Computed values

GaAl2Sb3 (Cm), Cm order / PBE / volume 30.2 Å^3/atom
IrCuAl₂ (P4/mmm, no. 123), -3% (100) biaxial strain / PET-OMat-S (machine-learned potential) / volume 13.5 Å^3/atom